First-principles data

Task: estimate the PBEsol result for HfZrN2 (R-3m).
Answer: electronic density of states near the Fermi level (within about 0.4 eV) 0.317 states/eV per atom

Task: estimate the PBEsol result for orthorhombic PdSeS (#29).
Answer: volume 19.9 Å3/atom

Q: What does r2SCAN give for 3R-calcium disilicide(11-20) (#166) (5.7 Å thick film)?
A: The mean nearest-neighbour distance is 2.496 Å, the film thickness (nucleus to nucleus) is 3.627 Å and the shortest nearest-neighbor distance is 2.299 Å.

Task: estimate the LDA result for AlIn2Ga3N6 (C2/m) (remark: doubtful: it includes the strain energy of another functional's geometry).
Answer: mixing enthalpy with respect to R-3m InGaN2 and R-3m AlGaN2 48.57 meV/atom

Q: What does r2SCAN give for cubic rubidium fluorosilicate (#225)?
A: The lattice parameter a is 8.386 Å, the mass density is 3.526 g/cm³, the mean nearest-neighbour distance is 1.989 Å and the shortest nearest-neighbor distance is 1.702 Å.
Experiment gives it a = 8.45 Å (K2PtCl6 type) and a density of 3.3383 g/cm³ (293 K).

Task: estimate the r²SCAN+SOC result for monoclinic W2MoSi6(100) (#12) (15.6 Å thick film).
Answer: electronic density of states near the Fermi level (within about 0.2 eV) 0.250 states/eV per atom

Task: estimate the PBE+D3(BJ) result for trigonal TaSnSe4 (#164).
Answer: lattice parameter a 3.648 Å and c lattice constant 12.15 Å

Q: What does PBE give for tetragonal AgCu2AuSn2(100) (#107) (8.4 Å thick film)?
A: The mean nearest-neighbour distance is 2.671 Å, the film thickness (nucleus to nucleus) is 6.554 Å and the shortest nearest-neighbor distance is 2.634 Å.